DFT results

At the r2SCAN+rVV10 level, a freestanding HfO2 membrane with (101) faces and 3 cation layers, derived from the tetragonal P42/nmc polymorph (indexed on a 3.6 × 3.6 × 5.2 Å cell, with 4 × (O replaced by 2 F) on each face per 45 Å² cell) (remark: not checked against measurements; it may have no barrier to the lower form; only metastable) shows an E_surf (mean of both faces, relative to the crystal and free HF and H2O at 0 K) of -0.66 J/m^2, an excess energy over the bulk monoclinic (P21/c) polymorph and free HF and H2O molecules at 0 K of -179.6 meV per cation, an oxygen-to-fluorine substitution energy of the bare film per O replaced by 2 F (reactant HF, byproduct H2O, negative if favorable) of -1.537 eV, a ΔE above the lowest-energy configuration found for the same film of 189 meV per cation, an abs(E_vac(top face) − E_vac(bottom face)) of 0.00 eV and a ΔIP vs. bare film (bulk VBM reference, mean of both surfaces) of 2.86 eV. According to LAK on r2SCAN geometries, an O atom (bonded to 3 In; to 4 In without the defect; 3.20 Å from the defect) at an O vacancy (charge +2; the missing O was bonded to 2 In and 1 Ga; nearest metals In at 2.0 Å, In at 2.2 Å, Ga at 2.3 Å, In at 3.6 Å and Zn at 3.8 Å) in amorphous indium gallium zinc oxide with an atomic ratio of In:Ga:Zn = 10:1:1 (remark: such values missed their lab check; a learned potential made the glass; includes a lasting rearrangement of the glass) has an electric quadrupole coupling constant C_Q of the O-17 nucleus of 4.31 MHz. According to r2SCAN with HSE06 band edges, a silicon interstitial (Si_i) in diamond (carbon) (remark: a lower state may be missing; not converged with the cell's size; a charge may not be stable; the host's gap may be too narrow) has a (-2/-1) CTL above the VBM of 5.28 eV and a (-2/-1) CTL below the CBM of 0.02 eV. According to r2SCAN-D4//PBE0-D3(BJ), the gas-phase reaction Rh(MeCp)(cod) + H2 → RhH(cod) + MeCpH (cod: 1,5-cyclooctadiene) (remark: not checked against measurements; the saddle lies below the separated products; oxidative addition wasn't searched) has an enthalpy of activation, ΔH‡, at T = 298 K for a single step, with separated reactants as the zero of enthalpy of 132.8 kJ mol⁻¹.